| formula | space group | system | theory | result |
|---|---|---|---|---|
| Cd4BeSe5 | I-4, tetragonal | (132) facet, Se termination above Cd4BeSe3 | r²SCAN+rVV10 | mean surface energy 0.50 J/m²; mean tensile surface stress averaged over directions 0.3 N/m |
| BaPt3Au2 | P6/mmm, hexagonal | (0001) facet, 3 Pt termination above BaAu2 and, on the other side, BaAu2 termination above 3 Pt | r2SCAN | mean surface energy 1.53 J/m²; mean tensile surface stress averaged over directions 1.5 N/m |
| Cu2GaAlSe2S2 | C2 | (001) surface, ending in CuGaSe2 over CuAlS2 and, on the other side, ending in CuAlS2 over CuGaSe2 | r2SCAN | mean surface energy 0.50 J/m²; mean tensile surface stress averaged over directions 0.4 N/m |
| Y3AlC3 | Pmma, orthorhombic | (001) facet, Al termination above Al and, on the other side, 2 Y termination above C | r²SCAN+rVV10 | mean surface energy 1.73 J/m²; mean tensile surface stress averaged over directions 0.8 N/m |
| GdTiO3 | Pnma, orthorhombic | (010) facet, O termination above Ti and, on the other side, GdO termination above O | r2SCAN | mean surface energy 1.55 J/m²; mean tensile surface stress averaged over directions 1.4 N/m |
| HfTiPd2Cu2In2 | P-4m2 | (001) surface, ending in TiIn over PdCu and, on the other side, ending in PdCu over HfIn | r2SCAN | mean surface energy 1.81 J/m²; mean tensile surface stress averaged over directions 2.6 N/m |
| ZnBeTe2 | I-42d, tetragonal | (101) facet, half a layer of Te termination above Zn | r²SCAN+rVV10 | mean surface energy 0.78 J/m²; filled surface states above valence top 0.60 eV; empty surface states below conduction bottom 0.33 eV; mean tensile surface stress averaged over directions 0.2 N/m |
| BaPd2Sb2 | I4/mmm, tetragonal | (001) facet, Sb termination above 2 Pd and, on the other side, Ba termination above Sb | r²SCAN+rVV10 | mean surface energy 0.94 J/m²; mean tensile surface stress averaged over directions 0.7 N/m |
| HfTaCr4 | F-43m, cubic | (111) facet, 3 Cr termination above Ta and, on the other side, Hf termination above Cr | r2SCAN | mean surface energy 3.43 J/m²; mean tensile surface stress averaged over directions 2.8 N/m |
| CdZnSeS | R3m, rhombohedral | (10-14) facet, Cd termination above S and, on the other side, Zn termination above Se | r2SCAN | mean surface energy 0.40 J/m²; mean tensile surface stress averaged over directions 0.4 N/m |
| EuRhGe3 | I4mm, tetragonal | (001) facet, half a layer of Eu termination above Ge and, on the other side, half a layer of Eu termination above Rh | r2SCAN | mean surface energy 1.37 J/m²; mean tensile surface stress averaged over directions 0.6 N/m |
| Cu2HgGeTe2S2 | Fmm2, orthorhombic | (113) facet, Te termination above Cu and, on the other side, Ge termination above CuS | r2SCAN | mean surface energy 0.30 J/m²; mean tensile surface stress averaged over directions 1.0 N/m |
| Ti6AlSi | P-6m2 | (0001) surface, ending in Ti3Al over Ti3Si and, on the other side, ending in Ti3Si over Ti3Al | r2SCAN | mean surface energy 2.12 J/m²; mean tensile surface stress averaged over directions 1.7 N/m |
| LaMnIrSi2 | I-4m2 | (103) surface, ending in Ir over Si and, on the other side, ending in Mn over Si | r2SCAN | mean surface energy 1.45 J/m²; mean tensile surface stress averaged over directions 0.4 N/m |
| cubic perovskite monostrontium ruthenate | - | (221) facet, SrO termination above RuO2 and, on the other side, RuO2 termination above SrO | r2SCAN | mean surface energy 1.51 J/m²; mean tensile surface stress averaged over directions -0.8 N/m |
| V3S | P4_2/nbc, tetragonal | (100) facet, V termination above V2S and, on the other side, 2 V termination above V2S2 | r2SCAN | mean surface energy 2.34 J/m²; mean tensile surface stress averaged over directions 1.3 N/m |
| trigonal Te | P3121 | (11-20) surface, ending in 2 Te over Te and, on the other side, ending in Te over 2 Te | r²SCAN+rVV10 | mean surface energy 0.27 J/m²; mean tensile surface stress averaged over directions 0.2 N/m |
| L12 NbIr3 | - | (110) facet, 2 Ir termination above NbIr and, on the other side, NbIr termination above 2 Ir | r2SCAN | mean surface energy 3.30 J/m²; mean tensile surface stress averaged over directions 2.2 N/m |
| C15 LuRh2 | Fd-3m, cubic | (100) facet, Lu termination above 2 Rh and, on the other side, 2 Rh termination above Lu | r2SCAN | mean surface energy 2.12 J/m²; mean tensile surface stress averaged over directions 2.1 N/m |
| LuYO2(O2) | Cm, monoclinic | (100) facet, O termination above O and Lu and, on the other side, O termination above O and Y | r2SCAN | mean surface energy 1.70 J/m²; mean tensile surface stress averaged over directions 0.9 N/m |
| ScGeO | P4/nmm | (001) surface, ending in Sc over 2 O and, on the other side, ending in 2 Ge over Sc | r2SCAN | mean surface energy 1.45 J/m²; mean tensile surface stress averaged over directions -0.6 N/m |
| Sr2Ru3O10 | P-1, triclinic | (201) facet, RuO6 (out of Ru2O10) termination above O and, on the other side, RuO4 (out of Ru2O10) termination above O | r2SCAN | mean surface energy 1.03 J/m²; mean tensile surface stress averaged over directions 0.8 N/m |
| Ca4Ru2O9 | P2_1/c, monoclinic | (10-1) facet, CaO0.5 (out of Ca3O) termination above half a layer of O, 3 O, CaRu2, 3 O, O and Ca3O and, on the other side, half a layer of O termination above Ca2O0.5 (out of Ca3O), O, 3 O, CaRu2, 3 O and O | r2SCAN | mean surface energy 1.12 J/m²; filled surface states above valence top 0.19 eV; empty surface states below conduction bottom 0.21 eV; mean tensile surface stress averaged over directions 0.1 N/m |
| Gd5In3O | I4/mcm, tetragonal | (101) facet, half a layer of In termination above Gd and, on the other side, half a layer of In termination above 3 Gd | r2SCAN | mean surface energy 1.10 J/m²; mean tensile surface stress averaged over directions 0.3 N/m |